According to r²SCAN+rVV10, (Be, Si)-codoped GaN in the rocksalt structure (25% and 25% of cation sites, respectively) (cell and ions relaxed to zero stress, single Ga24Be12Si12N48 SQS cell) has an effective coordination number around N of 4.2 and a d_mean(N), bond length of 1.905 Å.

According to r²SCAN+rVV10, layered hexagonal (held flat) AlN with Mg on 16.7% of the cation sites and Ge on 16.7% of the cation sites (stress-free, one quasi-random Al32Mg8Ge8N48 cell) has an effective coordination number around N of 4.5 and a d_mean(N), bond length of 1.959 Å.

At the r²SCAN+rVV10 level, (Li, P)-codoped AlN in the rocksalt structure (4.17% and 4.17% of cation sites, respectively) (cell and ions relaxed to zero stress, single Al44Li2P2N48 SQS cell) shows an effective coordination number around N of 5.8 and a d_mean(N), bond length of 2.006 Å.

At the r²SCAN+rVV10 level, (Zn, Hf) co-doped layered hexagonal GaN with 16.7% Zn and 16.7% Hf on the cation sites, layers held flat (wz (0001) in-plane lattice, ε∥ = 0%, 1 SQS, Ga32Zn8Hf8N48) shows an effective coordination number around N of 3.2 and a d_mean(N), bond length of 1.899 Å.

According to r²SCAN+rVV10, (In, Gd) co-doped layered hexagonal AlN with 16.7% In and 16.7% Gd on the cation sites, layers held flat (cell and ions relaxed to zero stress, single Al32In8Gd8N48 SQS cell) has an effective coordination number around N of 3.8 and a d_mean(N), bond length of 2.008 Å.

According to r²SCAN+rVV10, (Zn, Ti) co-doped layered hexagonal GaN with 16.7% Zn and 16.7% Ti on the cation sites, layers held flat (wz (0001) in-plane lattice, ε∥ = -2%, 1 SQS, Ga32Zn8Ti8N48) has an effective coordination number around N of 3.2 and a d_mean(N), bond length of 1.847 Å.

According to r²SCAN+rVV10, layered hexagonal (held flat) AlN with Mg on 8.33% of the cation sites and Hf on 8.33% of the cation sites (clamped to the wurtzite phase's (0001) plane at +1% biaxial strain, one quasi-random Al40Mg4Hf4N48 cell) has an effective coordination number around N of 3.7 and a d_mean(N), bond length of 1.880 Å.

At the r²SCAN+rVV10 level, cubic zinc-blende AlN with 16.7% of the cations substituted by B and 16.7% by Gd (cell and ions relaxed to zero stress, single Al32B8Gd8N48 SQS cell) shows an effective coordination number around N of 2.6 and a d_mean(N), bond length of 1.757 Å.